Task: estimate the transition-state theory on rev-vdW-DF2//r2SCAN+rVV10 result for the etch step *Hf + *OH + HI(g) → *Hf-I + H2O(g) (HI turning OH into H2O) on aminated monoclinic HfO2(001), with 3.8 bridging NH2 and 3.8 bridging OH per nm² (1.06 nm² cell) (remark: not checked against measurements; the products lie above the transition state; the surface is metastable, as it has a lower form).
Answer: log10 of the rate of crossing the barrier in s⁻¹ (from the gas at 1 Torr, per free site, 250 °C) 3.7, log10 of the rate of crossing the barrier in s⁻¹ (from the gas at 1 Torr, per free site, 600 °C) 3.2, log10 of the rate constant of crossing the barrier in s⁻¹ (from the adsorbed state, 25 °C) 11.2 and log10 of the rate constant of crossing the barrier in s⁻¹ (from the adsorbed state, 250 °C) 11.5

Task: estimate the binary-encounter-Bethe (BEB) theory on Hartree-Fock orbitals with an ωB97M-V threshold result for gaseous MnI(CO)5 (name: pentacarbonyliodomanganese) (remark: not checked against measurements; its ionization threshold is unsure; Hartree-Fock's electronic state may differ from DFT's).
Answer: total electron-impact ionization cross section at 10 eV 0.795 Å², total electron-impact ionization cross section at 12 eV 2.07 Å², total electron-impact ionization cross section at 15 eV 3.95 Å², total electron-impact ionization cross section at 20 eV 6.80 Å², total electron-impact ionization cross section at 30 eV 12.7 Å² and total electron-impact ionization cross section at 50 eV 18.2 Å²

Q: What does PBE0-D3(BJ)/SMD//B3LYP-D4 give for the cleavage of the Si–O bond by aqueous HF2⁻ in the Si(OH)3-OSi(OH)3 cluster model of SiO2 (3 additional explicit water molecules, 1 M etchant, associative pathway, not the lowest path found) (remark: this method missed its lab check)?
A: The Gibbs energy barrier at 25 °C (largest rise from the reactants or any minimum reached first) is 51.3 kJ/mol.

Q: What does TASK on r2SCAN geometries give for F-43m InAs containing 6.6×10²⁰ cm⁻³ of Be_In defects (3.7% of In sites) (regular array of uncharged dopant atoms, r2SCAN+rVV10-optimized cell of the undoped host, spin-orbit effects omitted) (remark: not checked against measurements)?
A: The dopant scattering potential for holes (rms matrix element times cell volume, between states 0.60 Å⁻¹ apart and 0.28 eV from the band edge) is 5 eV Å³.

Q: What does scalar-relativistic ωB97M-V give for the Pd + Bi system (two neutral atoms in free space) (lowest-lying state found, measured from the free-atom dissociation limit) (remark: not checked against measurements)?
A: The interaction energy (0.9 Å apart) is 513.6 eV, the interaction energy (1 Å apart) is 326.7 eV and the interaction energy (1.1 Å apart) is 212.3 eV.

Task: estimate the RPBE//rev-vdW-DF2 result for the reaction Rh(cod)Cp(g) + 1/2 CH3OH(g) → Rh(s) + cod(g) + CpH(g) + 1/2 HCHO(g) (cod: 1,5-cyclooctadiene) (remark: this method missed its lab check, putting depositions too far uphill).
Answer: electronic reaction energy 0.50 eV, reaction free energy with each gas at 1 bar (200 °C) -0.48 eV, reaction free energy with each gas at 1 bar (300 °C) -0.67 eV and reaction free energy with each gas at 1 bar (400 °C) -0.85 eV

Q: What does a collision-limit estimate on r2SCAN-D4//PBE0-D3(BJ) give for the gas-phase reaction Pt(acac)2 → Pt(acac) + acac (acac: acetylacetonato) (remark: not checked against measurements)?
A: The log10 of an upper bound on the high-pressure rate constant in s⁻¹ (200 °C) is -30.1, the log10 of an upper bound on the high-pressure rate constant in s⁻¹ (300 °C) is -20.9 and the log10 of an upper bound on the high-pressure rate constant in s⁻¹ (400 °C) is -14.5.

Q: What does DFT (PBEsol) give for the (310) TB in MnP-type NiSi (remark: not checked against measurements)?
A: The work of separation is 3.69 J/m².